Calculations on Li5H4F (C2/m) with r2SCANh yield a calculated smallest direct gap of 5.497 eV.